Formula	Symmetry	System	Method	Remark	Result
RhAl	Pm-3m	Ga on Al's site	optB86b-vdW on r2SCAN geometries	not checked against measurements	solution energy (against bulk Ga and bulk Al) 0.84 eV
α-cristobalite SiO2(101) with 4.9 single silanols per nm²	-	band of the antisymmetric Ir-C stretch of CH bonded to two C and Ir (mixed with the skeletal bend at CH bonded to two C and Ir; one mode per cell) at the reacting site after the step O-H* + Ir(MeCp)(chd) → O-Ir(chd)* + MeCpH (chd = 1,3-cyclohexadiene), 1.6 nm² cell	DFT-PBEsol	not checked against measurements; the product may have lower forms	infrared intensity (per cell, field normal to the surface) 0.4 km/mol
clean GaAs(110)	-	reaction ZnEt2 → ZnEt* + Et* (dissociative adsorption), in-plane supercell area 1.35 nm²	r2SCAN+rVV10	not checked against measurements	adsorption energy before reaction (negative if bound) -0.99 eV; reaction energy (from the separated reactants to the product) -1.58 eV
clean Ge(100)-p(2×2) surface with asymmetric dimers	-	C atom (in C4H10AlO; bonded to 3 H and Al) of the adsorbed product of the step AlMe2(OiPr) → AlMe(OiPr)* + Me*, 0.78 nm⁻² coverage	PBEsol ΔSCF on r2SCAN+rVV10 geometries	not checked against measurements; the product may have lower forms	core-level C 1s binding-energy shift (relative to C bonded to 3 H and Al in gaseous AlMe2(OiPr)) -1.09 eV
ordered Mg0.5Zn0.5O	#26	Nb substituting for Zn, ordered alloy	DFT-HSE06	less sure for a partly filled d or f shell; the host's gap may be too narrow	transition level above valence band (+3/+2) 2.23 eV; transition level below conduction band (+3/+2) 1.64 eV; transition level above valence band (+2/+1) 3.33 eV; transition level below conduction band (+2/+1) 0.54 eV
freestanding rutile-type TiO2 (P42/mnm) nanosheet with (100) faces and a thickness of 6 cation layers	-	(2×2) cell, 5 HF(ads)/54 Å² on each side	one-shot HSE06 on r2SCAN+rVV10 orbitals and geometries	not checked against measurements; some molecules are loosely bound and turn easily; sensitive to the arrangement of H; one-shot gaps come out too wide in this compound; the k-mesh can miss a band edge	electron affinity (mean of both faces) 3.95 eV; calculated band gap (counting any surface states) 4.07 eV
gas-phase oxidative addition RhCp(CO) + HBr → RhHCpBr(CO)	-	-	CCSD(T)//ωB97X-D3(BJ)	the same calculation in ωB97M-V missed its lab check on transition metals' reaction enthalpies	reaction enthalpy at 298 K -191.3 kJ/mol
a-InGaZnO4 (low density, 4.75 g/cc)	-	In atom (neighbours O at 2.10, 2.10, 2.22, 2.23, 2.23 and 2.24 Å; nearest metal Ga at 3.02 Å; 5.2 Å from the defect) at an O vacancy holding one H (charge 0; as H on metal; the missing O was bonded to 1 In, 1 Ga and 1 Zn; nearest metals In at 2.1 Å, Zn at 2.1 Å, Ga at 3.0 Å, Ga at 3.5 Å and Zn at 3.7 Å)	LAK on r2SCAN geometries	a learned potential made the glass; this form is never the stable one in HSE06	net s spin on the atom (in its PAW sphere) 0.002 electrons; net p spin on the atom (in its PAW sphere) 0.002 electrons; net d spin on the atom (in its PAW sphere) 0.001 electrons
otherwise H-covered (0001) surface of 4H-SiC	-	reaction H(g) + CH3* → CH2* + H2(g) (abstraction by a radical) at a surface Si atom, neighbouring Si site occupied by H, cell area 0.98 nm²	HSE06-D3(BJ)//r2SCAN+rVV10	not checked against measurements	adsorption energy before reaction (negative if bound) -0.03 eV; reaction energy (from the separated reactants to the adsorbed products, before desorption) -0.07 eV; desorption energy of the gaseous product 0.05 eV
In2O3 in the amorphous phase	-	O atom (bonded to 3 In at 2.06 to 2.09 Å), pristine structure from quench run 6	r2SCAN with semicore states	such values missed their lab check; a learned potential made the glass	quadrupole coupling C_Q of ¹⁷O 5.62 MHz
amorphous In-Ga-Zn oxide (In:Ga:Zn = 1:1:4)	-	Zn atom (neighbours O at 1.88, 2.08 and 2.11 Å; H at 1.63 Å; nearest metal Ga at 2.66 Å; 1.35 Å from the defect) at an O vacancy holding one H (charge -1; as H on metal; the missing O was bonded to 2 Ga and 2 Zn; nearest metals Zn at 1.3 Å, Ga at 1.9 Å, Ga at 2.4 Å, Zn at 2.5 Å and Zn at 2.9 Å)	HSE06 ΔSCF on r2SCAN geometries	not checked against measurements; a learned potential made the glass; metals trap two of the electrons, and in HSE06 such forms are almost never as stable as charge +1; without the cell's charged background, about 0.2 eV higher per unit of positive charge	core-level Zn 2p binding-energy shift (relative to its element's mean in the defect-free film) 0.46 eV
amorphous indium gallium oxide with an atomic In:Ga ratio of 1:5	-	Ga atom (bonded to 4 O; 3.87 Å from the defect) at an O vacancy (charge 0; the missing O was bonded to 1 In and 2 Ga; nearest metals Ga at 1.4 Å, In at 1.7 Å, Ga at 2.6 Å, Ga at 3.5 Å and Ga at 3.5 Å)	DFT-r2SCAN	such values missed their lab check; a learned potential made the glass; includes a lasting rearrangement of the glass	quadrupole coupling C_Q of ⁷¹Ga -14.7 MHz; field-gradient asymmetry η 0.49
Mo/Au(111) (single adatom, 3% biaxial compression)	-	-	RPBE	not checked against measurements; the adatom is metastable, as it's lower once it enters or rearranges the surface	hopping diffusion barrier in the easiest direction 0.023 eV
MoP	P-6m2	C trapped at a vacancy of Mo, C next to 3 P and 1 Mo	PBEsol on rescaled r2SCAN geometries	not checked against measurements	binding energy of interstitial C to the vacancy (positive if they attract, without zero-point energy) 1.69 eV; binding energy of interstitial C to the vacancy (positive if they attract, with zero-point energy from r2SCAN) 1.65 eV
AlTi	#123	L1₀ structure, shear on the (111) plane in the [11-2] direction, all other stress components relaxed	DFT-r2SCAN	run without spin, though a magnetic state lies lower at the highest stress	strain normal to the plane (at 1.4% shear strain) 0.1 %; strain normal to the plane (at 3.5% shear strain) 0.2 %; strain normal to the plane (at 7% shear strain) 0.4 %; strain normal to the plane (at 10.5% shear strain) 0.6 %
Ni2Si	#62	Pd substituting for Ni, most stable of the symmetry-inequivalent sites, chemical-potential limits from the pure elements or the onset of spontaneous vacancies, other compounds neglected	RPBE on r2SCAN geometries	not checked against measurements	solution energy (Ni-rich, Pd from bulk Pd) 0.12 eV; solution energy (Si-rich, Pd from bulk Pd) -0.65 eV